Mn2SiGe [No. 4] / DFT-r2SCAN (remark: doubtful) / mixing energy relative to MnSi and MnGe in the P213 structure: 28.06 meV per atom
MgSnZn2O4 [Cm], (010) surface, 5.0 Å film / DFT-r2SCAN / average distance from each atom to its closest neighbor: 1.931 angstrom / geometric slab thickness excluding atomic radii: 4.057 angstrom / minimum nearest-neighbour distance: 1.868 angstrom
Fe-Rh-Sn compound FeRh2Sn [No. 139], (100) slab, 6.1 Å thick film / DFT-PBEsol / theoretical VBM–CBM gap: 0.00 eV
MoWSe2Te2 [No. 164], antimony substitutional on tungsten (Sb_W), sublattice concentration 1/6 / mBEEF (remark: doubtful: it includes the strain energy of another functional's geometry) / substitutional energy: 3.24 eV
LiNbO3-type ZnGeO3 [R3c] / DD-r2SCANH / theoretical maximum bandgap in the neighbourhood of the Fermi energy: 4.761 eV / theoretical ε(lowest unoccupied) − ε(highest occupied): 4.761 eV
Ir4Rh [R-3m], (10-11) surface, 9.3 Å film / vdW-DF-C09 / N(E) within ~0.2 eV of EF: 1.255 states/eV per atom
GaIn5As3Sb3 [No. 156], neutral indium vacancy (V_In) (site 4 of 5), 36-atom host supercell / r2SCANh (remark: doubtful) / net spin magnetic moment per cell: 1 μ_B
ScSb3Se3Te3 [Cm], neutral Te vacancy (site 1 of 3), 30-atom cell, from the pure elements / DFT (LDA) (remark: doubtful: it includes the strain energy of another functional's geometry) / defect formation enthalpy ΔHf: 1.53 eV